DFT results

## zinc-blende gallium phosphide (F-43m), Cd-for-Ga substitution (CdGa)
HSE06 hybrid DFT results
Cd–P nearest-neighbour bond length for charge 0: 2.45 Å
off-center displacement of Cd (charge state 0): 0.04 Å
Cd–P nearest-neighbour bond length for charge -1: 2.46 Å
off-center displacement of Cd (charge state -1): 0.03 Å

## Al₃InP₄ (P-43m), Cd-for-In substitution (CdIn), chemically ordered alloy
DD-RSH-CAM results
remark: this charge state isn't settled
Cd–P nearest-neighbour bond length for charge +1: 2.51 Å
off-center displacement of Cd (charge state +1): 0.07 Å
Cd–P nearest-neighbour bond length for charge 0: 2.51 Å
off-center displacement of Cd (charge state 0): 0.05 Å